Computed values

Task: estimate the phonons alone in PBEsol, with the spins held in order, at 300 K result for tetragonal CuPt<sub>4</sub>Fe<sub>3</sub> (P4/mmm, tetragonal).
Answer: phonon-limited electron mean free path at 300 K 29.4 nm and resistivity due to electron-phonon scattering at 300 K 4.67 μΩ·cm